First-principles data

With r2SCAN, we obtain for CuPdTi (No. 62) a reflectance (450 nm) of 48 %, a reflectance (550 nm) of 49 %, a reflectance (633 nm) of 49 % and a reflectance (650 nm) of 49 %.
With r2SCAN, we obtain for Hf4SiSn (No. 124) a mean interband ε2 from 800 to 2500 nm of 27.
With r2SCAN, we obtain for Al4Au3Np2Si2 (No. 65) a sizes of spin moments (with spin-orbit coupling, Np) of 3.54 μB and a net spin moment (with spin-orbit coupling) of 7.78 μB per formula unit.
Calculations on In3Pt2Sc2Ti (No. 38) with r2SCAN yield a nearest neighbours (Ti–Pt) of 2.70 Å, a nearest neighbours (Sc–Pt) of 2.78 Å and a nearest neighbours (Pt–In) of 2.86 Å.
Calculations on CaGaRh3Sn (No. 187) with r2SCAN yield a plasma frequency of 5.11 eV, a rms Fermi velocity of 6.14 ×10⁵ m/s, a resistivity times mean free path of 12.7 ×10⁻¹⁶ Ω m², a lowest plasma frequency of 2.82 eV, a highest plasma frequency of 7.90 eV and a resistivity times mean free path along best axis of 5.73 ×10⁻¹⁶ Ω m².
Calculations on CuMg2Sc (No. 63) with r2SCAN yield a mean Bader basin volume (Sc) of 15.1 Å³, a mean Bader basin volume (Mg) of 10.2 Å³ and a mean Bader basin volume (Cu) of 39.2 Å³.
Calculations on barićite (Mg3(PO4)2·8H2O) with r2SCAN+rVV10 yield a volume of 7.8 Å³ per atom.
With r2SCAN, we obtain for CaVB4 (P6/mmm) an interband ε2 (0.5 eV) of 21, an interband ε2 (0.75 eV) of 22, an interband ε2 (1 eV) of 24, an interband ε2 (1.25 eV) of 29, an interband ε2 (1.5 eV) of 24 and an interband ε2 (2 eV) of 13.